Relaxed structures from a DFT study of the reaction AsH2C(CH3)3(g) + CH3* → AsHC(CH3)3* + CH4(g) (exchange with a surface group; the molecule's H atom bonds to the surface group's C atom, and the rest of the molecule stays on the surface) at a surface In atom on otherwise clean InAs(110)

They can include metastable forms and reference structures, such as a clean host or a free molecule. Learned potentials proposed many of the starting structures, and made any amorphous part.

A slab (As30CH16In30), relaxed in r2SCAN+rVV10 with the first 24 atoms held:
77
Lattice="12.9031 0 0 0 12.1652 0 0 0 27.5" pbc="T T F"
H 0 1.01 6
H 4.301 1.01 6
H 8.602 1.01 6
H 0 7.093 6
H 4.301 7.093 6
H 8.602 7.093 6
H 2.151 3.679 6.18
H 6.452 3.679 6.18
H 10.753 3.679 6.18
H 2.151 9.761 6.18
H 6.452 9.761 6.18
H 10.753 9.761 6.18
In 0 0 7.429
In 4.301 0 7.429
In 8.602 0 7.429
As 2.151 4.562 7.429
As 6.452 4.562 7.429
As 10.753 4.562 7.429
In 0 6.083 7.429
In 4.301 6.083 7.429
In 8.602 6.083 7.429
As 2.151 10.645 7.429
As 6.452 10.645 7.429
As 10.753 10.645 7.429
In 2.151 2.94 9.518
In 10.753 2.95 9.537
In 6.449 2.951 9.535
In 2.163 9.033 9.539
In 6.445 9.028 9.532
In 10.745 9.033 9.534
As -0.001 1.421 9.61
As 4.302 1.421 9.61
As 8.601 1.432 9.601
As 0 7.52 9.598
As 4.302 7.497 9.619
As 8.6 7.507 9.609
As 6.454 4.436 11.721
As 10.748 4.435 11.73
As 2.154 4.456 11.678
In 8.598 5.975 11.731
In 12.894 5.97 11.7
As 2.155 10.502 11.743
As 6.46 10.511 11.721
As 10.738 10.523 11.718
In 0.001 12.034 11.719
In 4.308 12.037 11.721
In 8.595 12.065 11.717
In 4.318 5.975 11.758
In 2.165 2.909 13.818
As -0.001 7.555 13.823
As 4.324 1.423 13.87
As 12.895 1.426 13.863
As 8.562 1.453 13.855
In 10.734 2.943 13.942
As 4.319 7.436 13.928
As 8.588 7.499 13.891
In 6.414 9.028 13.938
In 10.726 9.051 13.938
In 6.422 3.036 13.982
In 2.219 9.019 13.973
In 12.717 5.619 15.521
In 8.594 11.634 15.535
In 12.901 11.601 15.543
In 8.573 5.519 15.598
In 4.305 11.608 15.567
As 2.217 4.614 15.853
In 4.572 6.044 16.185
As 6.463 4.216 16.321
As 10.724 4.208 16.298
As 2.147 10.333 16.284
As 6.462 10.326 16.263
As 10.74 10.335 16.262
H 1.983 3.638 16.986
H 3.354 7.822 17.871
C 4.264 7.233 17.972
H 5.112 7.904 18.11
H 4.182 6.568 18.832

A slab (As31C5H27In30), relaxed in r2SCAN+rVV10 with the first 24 atoms held:
93
Lattice="12.9031 0 0 0 12.1652 0 0 0 27.5" pbc="T T F"
H 0 1.01 6
H 4.301 1.01 6
H 8.602 1.01 6
H 0 7.093 6
H 4.301 7.093 6
H 8.602 7.093 6
H 2.151 3.679 6.18
H 6.452 3.679 6.18
H 10.753 3.679 6.18
H 2.151 9.761 6.18
H 6.452 9.761 6.18
H 10.753 9.761 6.18
In 0 0 7.429
In 4.301 0 7.429
In 8.602 0 7.429
As 2.151 4.562 7.429
As 6.452 4.562 7.429
As 10.753 4.562 7.429
In 0 6.083 7.429
In 4.301 6.083 7.429
In 8.602 6.083 7.429
As 2.151 10.645 7.429
As 6.452 10.645 7.429
As 10.753 10.645 7.429
In 2.151 2.943 9.519
In 6.447 2.952 9.538
In 10.755 2.95 9.538
In 2.162 9.031 9.538
In 6.449 9.025 9.529
In 10.741 9.031 9.532
As 0 1.421 9.61
As 4.3 1.421 9.609
As 8.6 1.434 9.6
As -0.001 7.521 9.599
As 4.303 7.498 9.619
As 8.6 7.501 9.61
As 6.453 4.434 11.726
As 10.75 4.435 11.73
As 2.155 4.46 11.679
In 8.598 5.968 11.734
In 12.893 5.972 11.703
As 2.154 10.498 11.743
As 6.46 10.512 11.717
As 10.737 10.523 11.718
In 0 12.032 11.717
In 4.305 12.034 11.716
In 8.594 12.067 11.715
In 4.321 5.978 11.76
As 8.559 1.465 13.848
In 2.167 2.899 13.807
As 12.896 7.555 13.833
As 4.333 1.424 13.859
As 12.885 1.438 13.852
As 4.325 7.434 13.936
As 8.587 7.477 13.881
In 6.432 9.017 13.924
In 10.707 9.04 13.93
In 10.721 2.964 13.953
In 6.425 3.056 14.001
In 2.22 9.008 13.968
In 12.716 5.609 15.522
In 0.024 11.615 15.521
In 4.296 11.61 15.547
In 8.596 11.652 15.524
As 2.218 4.603 15.846
In 8.567 5.672 15.801
In 4.572 6.022 16.187
As 6.461 10.34 16.245
As 10.756 10.364 16.242
As 6.466 4.212 16.33
As 10.716 4.212 16.297
As 2.15 10.326 16.284
H 1.989 3.628 16.982
H 8.79 8.871 17.83
C 4.218 7.264 17.94
H 4.833 8.164 17.881
As 8.487 7.408 18.016
H 3.169 7.56 17.965
H 11.298 6.385 18.426
H 7.125 7.545 18.646
H 4.465 6.707 18.844
H 11.293 8.116 18.82
C 11.054 7.119 19.198
H 9.468 4.858 19.268
C 9.592 7.006 19.622
C 9.256 5.583 20.056
H 11.696 6.92 20.061
H 8.206 5.485 20.34
H 9.488 9.033 20.407
C 9.265 8.011 20.718
H 9.864 5.316 20.926
H 8.215 7.962 21.013
H 9.873 7.79 21.602

A slab (As31C5H27In30), relaxed in r2SCAN+rVV10 with the first 24 atoms held:
93
Lattice="12.9031 0 0 0 12.1652 0 0 0 27.5" pbc="T T F"
H 0 1.01 6
H 4.301 1.01 6
H 8.602 1.01 6
H 0 7.093 6
H 4.301 7.093 6
H 8.602 7.093 6
H 2.151 3.679 6.18
H 6.452 3.679 6.18
H 10.753 3.679 6.18
H 2.151 9.761 6.18
H 6.452 9.761 6.18
H 10.753 9.761 6.18
In 0 0 7.429
In 4.301 0 7.429
In 8.602 0 7.429
As 2.151 4.562 7.429
As 6.452 4.562 7.429
As 10.753 4.562 7.429
In 0 6.083 7.429
In 4.301 6.083 7.429
In 8.602 6.083 7.429
As 2.151 10.645 7.429
As 6.452 10.645 7.429
As 10.753 10.645 7.429
In 2.154 2.939 9.517
In 6.446 2.949 9.534
In 10.753 2.947 9.536
In 2.161 9.032 9.539
In 6.447 9.029 9.534
In 10.745 9.036 9.535
As 0 1.42 9.612
As 4.302 1.417 9.609
As 8.6 1.431 9.603
As 4.302 7.499 9.618
As 8.601 7.508 9.608
As 12.902 7.521 9.597
As 6.455 4.439 11.717
As 10.749 4.432 11.73
As 2.154 4.458 11.677
In 8.601 5.974 11.728
In 12.893 5.97 11.698
As 2.154 10.501 11.741
As 6.462 10.506 11.726
As 10.737 10.525 11.721
In 0.001 12.034 11.722
In 4.309 12.028 11.716
In 8.591 12.066 11.723
In 4.318 5.978 11.758
As 4.324 1.408 13.844
In 2.178 2.903 13.809
As 0.01 7.564 13.815
As 8.557 1.449 13.866
As 12.899 1.427 13.869
In 10.732 2.934 13.936
As 4.316 7.439 13.931
As 8.579 7.502 13.884
In 10.725 9.042 13.935
In 6.406 3.026 13.967
In 2.231 9.041 13.982
In 6.405 9.042 13.957
In 12.707 5.628 15.502
In -0.001 11.597 15.544
In 8.589 11.622 15.543
In 8.58 5.522 15.582
In 4.312 11.766 15.739
As 2.203 4.608 15.853
In 4.561 6.042 16.179
As 6.463 4.222 16.307
As 10.725 4.208 16.295
As 2.155 10.346 16.276
As 6.454 10.328 16.266
As 10.742 10.33 16.259
H 1.941 3.633 16.983
H 3.335 7.824 17.853
As 4.523 1.247 18.036
C 4.255 7.247 17.962
H 4.086 2.689 18.104
H 5.096 7.932 18.077
H 5.942 1.46 18.497
H 1.851 0.045 18.657
H 4.186 6.601 18.838
H 3.824 10.642 18.996
H 1.849 1.66 19.396
C 2.184 0.627 19.519
C 3.696 0.539 19.703
C 4.144 11.252 19.844
H 5.23 11.168 19.936
H 1.688 0.219 20.405
H 3.698 10.823 20.746
H 3.861 2.421 20.788
C 4.149 1.374 20.895
H 5.231 1.327 21.034
H 3.677 0.987 21.804

A slab (As31C4H23In30), relaxed in r2SCAN+rVV10 with the first 24 atoms held:
88
Lattice="12.9031 0 0 0 12.1652 0 0 0 27.5" pbc="T T F"
H 0 1.01 6
H 4.301 1.01 6
H 8.602 1.01 6
H 0 7.093 6
H 4.301 7.093 6
H 8.602 7.093 6
H 2.151 3.679 6.18
H 6.452 3.679 6.18
H 10.753 3.679 6.18
H 2.151 9.761 6.18
H 6.452 9.761 6.18
H 10.753 9.761 6.18
In 0 0 7.429
In 4.301 0 7.429
In 8.602 0 7.429
As 2.151 4.562 7.429
As 6.452 4.562 7.429
As 10.753 4.562 7.429
In 0 6.083 7.429
In 4.301 6.083 7.429
In 8.602 6.083 7.429
As 2.151 10.645 7.429
As 6.452 10.645 7.429
As 10.753 10.645 7.429
In 2.15 2.939 9.513
In 6.448 2.95 9.538
In 10.756 2.953 9.539
In 2.137 9.033 9.541
In 6.461 9.031 9.532
In 10.76 9.024 9.527
As -0.001 1.421 9.609
As 4.301 1.418 9.612
As 8.603 1.435 9.6
As 0 7.495 9.624
As 4.301 7.523 9.598
As 8.605 7.504 9.609
As 6.45 4.438 11.73
As 10.748 4.441 11.725
As 2.148 4.458 11.668
In 4.307 5.976 11.703
In 8.601 5.975 11.733
As 2.145 10.497 11.75
As 6.474 10.518 11.717
As 10.741 10.51 11.71
In 4.306 12.02 11.714
In 12.895 12.032 11.715
In 8.611 12.071 11.718
In 12.887 5.976 11.771
In 2.156 2.878 13.779
As 4.298 7.553 13.833
As 4.327 1.406 13.857
As 12.877 1.429 13.852
As 8.645 1.466 13.853
In 6.47 2.95 13.944
As 12.882 7.446 13.946
As 8.61 7.502 13.892
In 10.78 9.032 13.925
In 6.471 9.052 13.941
In 10.787 3.05 13.991
In 2.084 9.023 13.992
In 4.484 5.614 15.531
In 8.589 11.643 15.523
In 8.628 5.53 15.605
In 4.291 11.595 15.555
In 12.897 11.623 15.551
As 2.098 4.567 15.803
In 12.678 6.033 16.196
As 10.732 10.346 16.233
As 6.485 4.209 16.305
As 10.745 4.24 16.333
As 2.135 10.339 16.303
As 6.459 10.334 16.267
H 2.318 3.605 16.95
H 10.671 7.728 18.081
As 0.85 6.976 18.403
H 12.313 9.631 18.57
H 0.722 5.538 18.907
H 10.748 6.225 19.024
C 10.87 7.31 19.072
C 12.258 7.695 19.567
C 12.425 9.212 19.572
H 10.107 7.706 19.754
H 0.502 9.504 19.956
H 11.66 9.669 20.208
H 12.329 6.064 21.009
C 12.487 7.143 20.971
H 0.595 7.352 21.328
H 11.784 7.613 21.669
